DFT results

Calculations on tetragonal HfCr4Zn3 [P4/mmm] (in the HfCr4Al3 lattice) with r²SCAN yield a S-wave velocity of the polycrystalline material of 2.900 km s⁻¹ and a Debye temperature Θ_D from the average sound velocity of 389.9 K.

Calculations on trigonal BaMnZnF6 [P312] with MACE-MPA-0 (machine-learned potential) (remark: without LO-TO splitting) yield a highest optical phonon frequency at Γ of 404 cm-1.